[GFN1-xTB (tight binding)] Ge3C [P-4m2]: arithmetic mean of the Voigt and Reuss shear moduli = 46.76 GPa, isotropic Young's modulus in the Voigt–Reuss–Hill (VRH) scheme = 120.6 GPa, single-crystal elastic constant C11 = 163.7 GPa, single-crystal elastic constant C12 = 56.89 GPa, single-crystal elastic constant C13 = 66.78 GPa, single-crystal elastic constant C33 = 152.1 GPa
[PET-OMat-S (machine-learned potential)] SnSi4C5 [I-4m2]: arithmetic mean of the Voigt and Reuss shear moduli = 151.1 GPa, isotropic Young's modulus in the Voigt–Reuss–Hill (VRH) scheme = 356.7 GPa, single-crystal elastic constant C11 = 420.2 GPa, single-crystal elastic constant C12 = 21.87 GPa, single-crystal elastic constant C13 = 114.3 GPa, single-crystal elastic constant C33 = 331.4 GPa
[PBEsol+D3(BJ)] zinc-blende beryllium sulfide: arithmetic mean of the Voigt and Reuss shear moduli = 69.55 GPa, isotropic Young's modulus in the Voigt–Reuss–Hill (VRH) scheme = 171.6 GPa, single-crystal elastic constant C44 = 87.48 GPa, transverse wave speed cT in a polycrystalline solid = 5.256 km s⁻¹, elastic-constant Debye temperature TD = 727.4 K
[MACE-MPA-0 (machine-learned potential)] In2AuSb3 [P-3m1, trigonal]: arithmetic mean of the Voigt and Reuss shear moduli = 11.26 GPa, isotropic Young's modulus in the Voigt–Reuss–Hill (VRH) scheme = 31.09 GPa, single-crystal elastic constant C11 = 55.93 GPa, single-crystal elastic constant C12 = 36.63 GPa, single-crystal elastic constant C13 = 37.14 GPa, single-crystal elastic constant C33 = 55.19 GPa
[PET-MAD-S 1.6 (machine-learned potential)] ordered AlP0.5Sb0.5 [P4/mmm, tetragonal]: arithmetic mean of the Voigt and Reuss shear moduli = 41.90 GPa, isotropic Young's modulus in the Voigt–Reuss–Hill (VRH) scheme = 107.0 GPa, single-crystal elastic constant C11 = 131.9 GPa, single-crystal elastic constant C12 = 66.77 GPa, single-crystal elastic constant C13 = 40.05 GPa, single-crystal elastic constant C33 = 161.8 GPa
[rigid-ion Morse (force field)] SnGeO4 [Cmmm]: arithmetic mean of the Voigt and Reuss shear moduli = 136.7 GPa, isotropic Young's modulus in the Voigt–Reuss–Hill (VRH) scheme = 346.2 GPa, ν (Hill average) = 0.267, longitudinal wave velocity of the polycrystalline aggregate = 8.041 km s⁻¹, transverse wave speed cT in a polycrystalline solid = 4.535 km s⁻¹, elastic-constant Debye temperature TD = 683.0 K
[MACE-MPA-0 (machine-learned potential)] ordered Hg0.25Zn0.75Te [Cm, monoclinic]: arithmetic mean of the Voigt and Reuss shear moduli = 18.49 GPa, isotropic Young's modulus in the Voigt–Reuss–Hill (VRH) scheme = 48.55 GPa, ν (Hill average) = 0.312, longitudinal wave velocity of the polycrystalline aggregate = 3.369 km s⁻¹, transverse wave speed cT in a polycrystalline solid = 1.760 km s⁻¹, elastic-constant Debye temperature TD = 185.5 K
[PET-OMat-S (machine-learned potential)] IrRhNiAl3 [P4mm, tetragonal]: arithmetic mean of the Voigt and Reuss shear moduli = 86.07 GPa, isotropic Young's modulus in the Voigt–Reuss–Hill (VRH) scheme = 224.3 GPa, single-crystal elastic constant C11 = 287.1 GPa, single-crystal elastic constant C12 = 126.2 GPa, single-crystal elastic constant C13 = 161.8 GPa, single-crystal elastic constant C33 = 237.5 GPa
[DFT-PBEsol] K2TaSbO6 [Fm-3m, cubic]: arithmetic mean of the Voigt and Reuss shear moduli = 123.3 GPa, isotropic Young's modulus in the Voigt–Reuss–Hill (VRH) scheme = 301.8 GPa, single-crystal elastic constant C11 = 402.0 GPa, single-crystal elastic constant C12 = 72.31 GPa, single-crystal elastic constant C44 = 101.4 GPa
[PET-OMat-S (machine-learned potential)] MgGdCo4 [F-43m, cubic] (remark: not the ground state): arithmetic mean of the Voigt and Reuss shear moduli = 33.02 GPa, isotropic Young's modulus in the Voigt–Reuss–Hill (VRH) scheme = 89.65 GPa, single-crystal elastic constant C11 = 140.2 GPa, single-crystal elastic constant C12 = 87.08 GPa, single-crystal elastic constant C44 = 38.22 GPa, ν (Hill average) = 0.357
[PET-MAD-S 1.6 (machine-learned potential)] Ta4NbC5 [P-6m2], on the lattice of Ta4NbN5: arithmetic mean of the Voigt and Reuss shear moduli = 129.8 GPa, isotropic Young's modulus in the Voigt–Reuss–Hill (VRH) scheme = 337.9 GPa, single-crystal elastic constant C11 = 475.4 GPa, single-crystal elastic constant C12 = 143.3 GPa, single-crystal elastic constant C13 = 189.1 GPa, single-crystal elastic constant C33 = 586.7 GPa
[MACE-MPA-0 (machine-learned potential)] MnFeCo [I4mm, tetragonal]: arithmetic mean of the Voigt and Reuss shear moduli = 65.95 GPa, isotropic Young's modulus in the Voigt–Reuss–Hill (VRH) scheme = 160.2 GPa, single-crystal elastic constant C11 = 213.2 GPa, single-crystal elastic constant C12 = -34.16 GPa, single-crystal elastic constant C13 = 93.23 GPa, single-crystal elastic constant C33 = 148.4 GPa